{"compound": "NaCaP (sodium calcium phosphide)", "space_group": "F-43m", "system": "(110) face, slab thickness = 4.7 Å", "method": "sX-LDA", "calculated band gap [eV]": 1.35}
{"compound": "intermetallic Zr3TaW8", "space_group": "P3m1", "method": "EAM (force field)", "volume [Å³/atom]": 18.3}
{"compound": "BaZn3P3 (barium zinc phosphide)", "space_group": "Pm-3n", "system": "Mg_Zn, 1 out of 12", "method": "BEEF-vdW", "remark": "doubtful: it includes the strain energy of another functional's geometry", "substitution energy [eV]": -0.41}
{"compound": "CaAlF6", "space_group": "Fm-3m", "method": "SevenNet-0 (machine-learned potential)", "formation energy [eV/atom]": -3.20}
{"compound": "intermetallic Ni13Au3", "space_group": "Amm2", "method": "r2SCAN meta-GGA", "density of states within about 0.4 eV of the Fermi level [states/eV per atom]": 1.150, "largest spin moment on one atom [μB]": 0.779}
{"compound": "C14 Nb2Ni3Si", "method": "HSE06 hybrid DFT", "calculated band gap [eV]": 0.00}
{"compound": "intermetallic TiTaW2Co12", "space_group": "Amm2", "system": "Zr_W (site 1 of 2), 1 out of 4", "method": "HSE06 hybrid DFT", "substitution energy [eV]": -1.15}
{"compound": "CaMgIn", "space_group": "Pnma", "system": "(100) surface, 7.7 Å film", "method": "AM05", "work function [eV]": 2.41}